First-principles data

Q: What does DFT (LDA) give for TaNbW2Si4C8 (space group Cm)?
A: The theoretical E_g is 0.00 eV.

Q: What does DFT-PBEsol give for Y3PbC (space group Pm-3m, No. 221) ((110) in-plane biaxial strain of +1.6%)?
A: The theoretical E_g is 0.00 eV.

Task: estimate the hybrid DFT (HSE06) result for AgLaPt2Al2 (space group P-3m1) (on the lattice of MgLaPt2Al2).
Answer: theoretical E_g 0.00 eV

Task: estimate the hybrid DFT (HSE06) result for Cs2NaMnH6 (space group P-3m1, No. 164) ((0001) in-plane biaxial strain of -1.5%).
Answer: highest spin magnetic moment among all atomic sites 2.142 μB